Computed values

crystal, space group, case, method, calculated VBM–CBM gap [eV]
AuAgCd₂, "Fm3̄m, #225", cell parameters taken from AuAgZn₂, PBEsol+D3(BJ), 0.0